DFT results

Q: What does EAM (force field) give for Mo₆PtAl (Pm3̄) (+2% [001] uniaxial strain)?
A: The ΔE vs. the undeformed cell is 6.510 meV atom⁻¹ and the uniaxial stress (+ tensile, − compressive) is 6.407 GPa.

Q: What does r²SCAN+D3(BJ) give for BiSbSeTe₂ (P1) (sheared by +6.75% between the [100] and [001] axes)?
A: The ΔE vs. the undeformed cell is 10.59 meV atom⁻¹ and the shear stress τ is 1.431 GPa.

Task: estimate the DFT-PBE result for ZrWMo₂N₄ (P3̄m1) (under biaxial strain of -1% in the (112̄0) plane).
Answer: ΔE vs. the undeformed cell 4.745 meV atom⁻¹ and ⟨σ∥⟩ (tension positive) -6.823 GPa

Task: estimate the PET-MAD-S 1.6 (machine-learned potential) result for kesterite CZTS (sheared by +3.38% between the [100] and [001] axes).
Answer: ΔE vs. the undeformed cell 2.995 meV atom⁻¹ and shear stress τ 1.432 GPa

Task: estimate the EAM (force field) result for PdNiAg₂ (Pmmm) (under biaxial strain of -0.8% in the (010) plane).
Answer: ΔE vs. the undeformed cell 0.722 meV atom⁻¹ and ⟨σ∥⟩ (tension positive) -0.978 GPa

Q: What does PET-OMAD-S (machine-learned potential) give for Ir2B3 (C2/m) (+1.5% uniaxial strain along [001])?
A: The ΔE vs. the undeformed cell is 1.749 meV atom⁻¹ and the uniaxial stress (+ tensile, − compressive) is 3.733 GPa.

Task: estimate the PET-OMat-S (machine-learned potential) result for alpha-silicon nitride (under biaxial strain of +0.5% in the (0001) plane).
Answer: ΔE vs. the undeformed cell 0.740 meV atom⁻¹ and ⟨σ∥⟩ (tension positive) 2.239 GPa

Task: estimate the SevenNet-l3i5 (machine-learned potential) result for NiFe (P-6m2) (-2.4% uniaxial strain along [1-100]).
Answer: ΔE vs. the undeformed cell 1.794 meV atom⁻¹ and uniaxial stress (+ tensile, − compressive) -1.863 GPa

Q: What does MACE-MPA-0 (machine-learned potential) give for WMoO6 (Imma) (+0.5% uniaxial strain along [010])?
A: The ΔE vs. the undeformed cell is 0.470 meV atom⁻¹ and the uniaxial stress (+ tensile, − compressive) is 2.073 GPa.

Q: What does rigid-ion Morse (force field) give for ordered Ge₀.₂₅Si₀.₇₅O₂ (C2/m) (+1% biaxial strain parallel to (100), zero out-of-plane strain)?
A: The ΔE vs. the undeformed cell is 3.934 meV atom⁻¹ and the ⟨σ∥⟩ (tension positive) is 7.190 GPa.

Task: estimate the MACE-MPA-0 (machine-learned potential) result for TiCoNi₂Al₂ (P3m1) (under biaxial strain of +2% in the (0001) plane).
Answer: ΔE vs. the undeformed cell 9.942 meV atom⁻¹ and ⟨σ∥⟩ (tension positive) 6.229 GPa

Q: What does SevenNet-l3i5 (machine-learned potential) give for CsRbLi4Cl6 (C2/m) (+0.5% biaxial strain in the (001) plane)?
A: The ΔE vs. the undeformed cell is 0.170 meV atom⁻¹ and the ⟨σ∥⟩ (tension positive) is 0.220 GPa.

Task: estimate the DFT-r2SCAN result for Sr2HfTiO6 (Pmm2) (-3% biaxial strain in the (001) plane).
Answer: ΔE vs. the undeformed cell 27.06 meV atom⁻¹ and ⟨σ∥⟩ (tension positive) -10.15 GPa

Task: estimate the PET-OMAD-S (machine-learned potential) result for ZrTaNbN₃ (Imm2) (under biaxial strain of -1.2% in the (001) plane).
Answer: ΔE vs. the undeformed cell 4.781 meV atom⁻¹ and ⟨σ∥⟩ (tension positive) -5.959 GPa

Q: What does DFT-PBEsol give for vacancy-ordered double perovskite rubidium hexabromostannate (under biaxial strain of -2.25% in the (001) plane)?
A: The ΔE vs. the undeformed cell is 2.367 meV atom⁻¹ and the ⟨σ∥⟩ (tension positive) is -0.517 GPa.

Q: What does DFT-PBEsol give for ordered GeS₀.₅Te₀.₅ (Cm) (under biaxial strain of +1% in the (001) plane)?
A: The ΔE vs. the undeformed cell is 0.901 meV atom⁻¹ and the ⟨σ∥⟩ (tension positive) is 0.742 GPa.

Q: What does DFT-PBEsol give for gamma-triphosphorus pentanitride (Imm2) (-3.6% [001] uniaxial strain)?
A: The ΔE vs. the undeformed cell is 7.445 meV atom⁻¹ and the uniaxial stress (+ tensile, − compressive) is -7.063 GPa.

Q: What does MACE-MPA-0 (machine-learned potential) give for TiRuIr2O8 (Pmmm) (+2% biaxial strain in the (001) plane, other dimensions held)?
A: The ΔE vs. the undeformed cell is 15.17 meV atom⁻¹ and the ⟨σ∥⟩ (tension positive) is 10.51 GPa.

Task: estimate the SevenNet-l3i5 (machine-learned potential) result for FeCo₇ (P4/mmm) (sheared by +2.25% between the [110] and [001] axes).
Answer: ΔE vs. the undeformed cell 2.894 meV atom⁻¹ and shear stress τ 3.761 GPa

Task: estimate the DFT-PBEsol result for Ga₃AsSb₂ (I4̄m2) (under biaxial strain of -3% in the (001) plane) (remark: doubtful).
Answer: ΔE vs. the undeformed cell 15.13 meV atom⁻¹

Q: What does DFT (LDA) give for ordered LiTa₀.₅Nb₀.₅O₃ (R3̄) (+0.8% [0001] uniaxial strain)?
A: The ΔE vs. the undeformed cell is 0.397 meV atom⁻¹ and the uniaxial stress (+ tensile, − compressive) is 1.869 GPa.

Task: estimate the PET-MAD-S 1.6 (machine-learned potential) result for NiCu₂ (I4/mmm) (under biaxial strain of +1.6% in the (001) plane).
Answer: ΔE vs. the undeformed cell 2.409 meV atom⁻¹ and ⟨σ∥⟩ (tension positive) 2.035 GPa

Q: What does DFT-PBEsol give for CoNiGeSi (P2₁/m) (under biaxial strain of -4.5% in the (001) plane)?
A: The ΔE vs. the undeformed cell is 49.04 meV atom⁻¹ and the ⟨σ∥⟩ (tension positive) is -14.34 GPa.

Q: What does GFN1-xTB (tight binding) give for NiSi2 (Fm-3m) (+1.5% uniaxial strain along [001])?
A: The ΔE vs. the undeformed cell is -0.370 meV atom⁻¹ and the uniaxial stress (+ tensile, − compressive) is -0.368 GPa.

Task: estimate the GFN1-xTB (tight binding) result for ordered Sn₀.₅Ge₀.₂₅Si₀.₂₅ (Pmm2) (under biaxial strain of -1.5% in the (001) plane).
Answer: ΔE vs. the undeformed cell 3.074 meV atom⁻¹ and ⟨σ∥⟩ (tension positive) -1.139 GPa

Task: estimate the DFT-PBE result for tausonite (strontium titanate) (under biaxial strain of +1.5% in the (001) plane).
Answer: ΔE vs. the undeformed cell 5.676 meV atom⁻¹ and ⟨σ∥⟩ (tension positive) 4.863 GPa

Q: What does DFT-PBEsol give for Li₄H₄SeSO₁₀ (P1) (-0.5% [100] uniaxial strain)?
A: The ΔE vs. the undeformed cell is 0.109 meV atom⁻¹ and the uniaxial stress (+ tensile, − compressive) is -0.213 GPa.

Task: estimate the DFT-PBEsol result for an isolated sheet of WSeTe (uniaxially strained by +2.25% along a shortest lattice vector).
Answer: ΔE vs. the undeformed cell 5.254 meV atom⁻¹ and 2D uniaxial stress σ (positive in tension) 2.233 N/m

Task: estimate the DFT-PBEsol result for IrCo₂Pt (C2/m) (under biaxial strain of +2% in the (001) plane) (remark: doubtful).
Answer: ΔE vs. the undeformed cell 13.40 meV atom⁻¹

Q: What does PBEsol+U give for FePI (Pmn21) (+2% uniaxial strain along [010], other dimensions held)?
A: The ΔE vs. the undeformed cell is 3.111 meV atom⁻¹ and the uniaxial stress (+ tensile, − compressive) is 2.821 GPa.

Task: estimate the PET-OMat-S (machine-learned potential) result for InGa₂Al₃P₆ (Pm) (under biaxial strain of +1.5% in the (010) plane).
Answer: ΔE vs. the undeformed cell 4.804 meV atom⁻¹ and ⟨σ∥⟩ (tension positive) 2.343 GPa

Q: What does PET-OMat-S (machine-learned potential) give for baddeleyite-type TaNO (+1.6% biaxial strain parallel to (010), zero out-of-plane strain)?
A: The ΔE vs. the undeformed cell is 10.03 meV atom⁻¹ and the ⟨σ∥⟩ (tension positive) is 8.919 GPa.